DFT results

compound, symmetry, method, net magnetic moment μ [μB/atom]
cubic Cs2CaGeCl6, Fm-3m, r2SCAN+rVV10, 0.00
cubic Ca2HgSn, Fm-3m, DFT-r2SCAN, 0.00
monoclinic NaAlSi6O(CN2)4N6, P21, PBE0, 0.00
WO3, P2, DFT-r2SCAN, 0.00
monoclinic Nb2ON2F, C2/m, DFT-r2SCAN, 0.00
Hf7TiO16, P1, DFT-r2SCAN, 0.00
monoclinic LaSbSiO6, P21/c, DFT-HSE06, 0.00
hexagonal LuMoC2, P63/mmc, DFT-PBEsol, 0.00